First-principles data

| formula | space group | case | functional | remark | result |
|---|---|---|---|---|---|
| amorphous Si3N4 with 4.3 F and 4.3 NH per nm² | - | etch step (*N)3SiF + CH3F(g) → (*N)2SiF2 + *N(CH3) (CH3F breaking the Si-N back bond), at the Si that starts bonded to F at 1.58, N at 1.73, N at 1.77 and N at 1.80 Å, whose 1.80 Å bond breaks, 1.16 nm² cell | HSE06-D3(BJ)//r2SCAN+rVV10 | not checked against measurements; one patch of a glass that a learned potential made; one site of one small amorphous model; the surface is metastable, as it has a lower form | adsorption energy of the pre-reaction complex (negative if exothermic) -0.39 eV |
| gas-phase reaction [InMeCl2]2 → 2 InMeCl2 | - | - | a collision-limit estimate on ωB97M(2)//PBE0-D3(BJ) | not checked against measurements | common logarithm of an upper bound on the high-pressure-limit rate constant in s⁻¹ at 200 °C 4.5; common logarithm of an upper bound on the high-pressure-limit rate constant in s⁻¹ at 300 °C 7.1; common logarithm of an upper bound on the high-pressure-limit rate constant in s⁻¹ at 400 °C 8.9 |
| amorphous oxide of In and Ga in the atomic ratio 1:2 | - | In atom (bonded to 4 O; to 5 O without the defect; 2.51 Å from the defect) at an O vacancy (charge +2; the missing O was bonded to 1 In and 2 Ga; nearest metals Ga at 2.4 Å, In at 2.5 Å, Ga at 2.5 Å, In at 3.1 Å and Ga at 3.6 Å) | HSE06 on r2SCAN geometries | such values missed their lab check, which had only other elements; a learned potential made the glass; includes a lasting rearrangement of the glass | nuclear quadrupole interaction constant C_Q(¹¹⁵In) -386 MHz |
| dissociation of adsorbed AlH₂(acac) into adsorbed AlH₂ and adsorbed acetylacetonate on the (0001) surface of Co | - | acac: acetylacetonate | harmonic transition-state theory on optB88-vdW//rev-vdW-DF2 | the same calculation in rev-vdW-DF2 missed its lab check on barriers; the path may rise further; only an estimate, as no saddle converged; a reactant or product has no intact minimum | base-10 logarithm of the forward reaction rate constant in s⁻¹ at 200 °C 4.4; base-10 logarithm of the forward reaction rate constant in s⁻¹ at 300 °C 5.7; base-10 logarithm of the forward reaction rate constant in s⁻¹ at 400 °C 6.6; log10 of the fraction of gas-phase collisions with the surface that lead to reaction at 300 °C 0.0 |
| NbN | P-6m2, hexagonal | Sb diffusion via vacancies, substitutional on the N site, paired with V_N | optB86b-vdW on r2SCAN geometries | not checked against measurements; a structure wasn't relaxed in its final electronic state | binding energy of the solute–vacancy pair (positive values mean binding) 0.44 eV |
| gas-phase ligand exchange PtH2(CH3)Cp + SiH4 → PtH3Cp + SiH3CH3 | - | - | transition-state theory with Eckart tunneling on PW6B95-D3(BJ)//ωB97X-D3(BJ) | not checked against measurements; part of the path wasn't followed, so the barrier may be higher; a far lower saddle may exist | log10(k_∞/cm³ molecule⁻¹ s⁻¹) at 100 °C -39.4; log10(k_∞/cm³ molecule⁻¹ s⁻¹) at 200 °C -34.0; log10(k_∞/cm³ molecule⁻¹ s⁻¹) at 300 °C -30.4; log10(k_∞/cm³ molecule⁻¹ s⁻¹) at 400 °C -27.9 |
| amorphous InGaZnO₄ quenched at 3 K/ps | - | O atom (bonded to 2 In, 1 Ga and 1 Zn; 3.07 Å from the defect) at an O vacancy with one H 2.1 Å away (charge -1; as H on metal; the missing O was bonded to 2 In, 1 Ga and 1 Zn; the metals nearest to the vacant site are In at 1.3 Å, In at 2.1 Å, Ga at 2.3 Å, Zn at 2.7 Å and Ga at 3.4 Å) | HSE06 on r2SCAN geometries | such values missed their lab check; a learned potential made the glass; metals trap two of the electrons, and in HSE06 such forms are almost never as stable as charge +1 | ¹⁷O C_Q -3.08 MHz |
| low-cristobalite SiO₂(101) (single-silanol coverage: 4.9 nm⁻²) | - | band of the O-H stretch of hydrogen-bonded OH bonded to Si (one mode per cell) at the reacting site after the step Zn-O-H* + Hf(NMe2)4 → Zn-O-Hf(NMe2)3* + HNMe2 (earlier: ZnMe2 binds at O-H and loses Me as CH4, then H2O replaces the grafted group's Me with OH, releasing CH4), cell area 1.6 nm² | rev-vdW-DF2 | such values missed their lab check in r2SCAN+rVV10; the product may have lower forms | band position (harmonic approximation) 2723 cm-1 |
| In-Ga-Zn oxide (amorphous, 4:1:1 metal atomic ratio) | - | Zn atom (bonded to 4 O at 1.91 to 2.10 Å), pristine, quenched model 6 | r2SCAN | such values missed their lab check; a learned potential made the glass; the sign means little, as η is near 1 | ⁶⁷Zn NMR quadrupolar coupling parameter C_Q 23.8 MHz; asymmetry parameter η of the electric field gradient tensor 0.95 |
| GaN | - | O replacing N paired with a N vacancy, charge +1, spin 1/2, about Cs symmetry, nucleus: O with 4 Ga at 1.97 to 2.10 Å, part of the defect, 2.1 Å from the atom with the most spin | HSE06 | - | ¹⁷O Fermi contact term -108 MHz; A_dip(¹⁷O) (A∥ = A_iso + 2A_dip) -8.70 MHz; oxygen-17 quadrupole coupling constant (QCC) 1.27 MHz; η_Q 0.03; spin-up minus spin-down electron count in the atom's Voronoi cell 0.071 electrons; s-orbital spin population in the atom's PAW sphere 0.012 electrons |
| migration of the cyclo[C(CH₂)CHCHCHCH] ligand from Ir(cyclo[C(CH₂)CHCHCHCH])(cod)* onto the Ir(100) surface, leaving Ir(cod)* | - | cod: 1,5-cyclooctadiene | harmonic transition-state theory on r2SCAN+rVV10//rev-vdW-DF2 | the same calculation in rev-vdW-DF2 missed its lab check on barriers; an adsorbate's ring lies on the surface, and has nearly left its metal | base-10 logarithm of the forward reaction rate constant in s⁻¹ at 200 °C 6.7; base-10 logarithm of the forward reaction rate constant in s⁻¹ at 300 °C 8.0; base-10 logarithm of the forward reaction rate constant in s⁻¹ at 400 °C 8.9 |
| baddeleyite-type HfO₂ | - | Nb replacing Hf paired with Y replacing Hf, charge -1, spin 1/2, about C1 symmetry, nucleus: O with 1 Hf at 2.01 Å, 1 Nb at 2.02 Å and 1 Y at 2.27 Å, 2.02 Å from the atom with the most spin | HSE06 | - | ¹⁷O Fermi contact term 3.24 MHz; A_dip(¹⁷O) (A∥ = A_iso + 2A_dip) -4.97 MHz; oxygen-17 quadrupole coupling constant (QCC) -1.95 MHz; η_Q 0.84; spin-up minus spin-down electron count in the atom's Voronoi cell 0.040 electrons; p contribution to the site's PAW-sphere spin magnetisation 0.010 electrons |